First-principles data

HSE run on C on Si's site near the interface of nitrided SiO2 on the polar faces of 4H-SiC, 5.8 Å into the 4H-SiC from interface 1, the Si face, (0001), of 4H-SiC against nitrided SiO2, at a site bonded to 4 C (remark: one site in one model; one charge is only metastable; this method missed its lab check; includes rebonding) finished: vertical -1-to-0 level measured from the valence band maximum of 4H-SiC = 2.04 eV, E_rel (q: -1 → 0, after the vertical transition) = 1.44 eV, ΔQ (0/-1) = 3.5 amu^½ Å